Computed values

compound & system & theory & mean hafnium–carboxyl oxygen bond length [Å] & d_avg(Hf–OH) [Å] & mean bond length ⟨Hf–Ow⟩ [Å] & number of hydrogen bonds donated to outer-sphere water molecules & number of HOH···solute hydrogen bonds from the outer waters \\
\hline
aqueous [Hf(C2O4)2(OH)(H2O)2]⁻ & pentagonal bipyramidal, singlet, ligand bound by 4 carboxyl O; ligand, in any protonation state: oxalate & B3LYP-D4/C-PCM with 12 explicit outer waters & 2.188 & 2.015 & 2.228 & 5 & 8 \\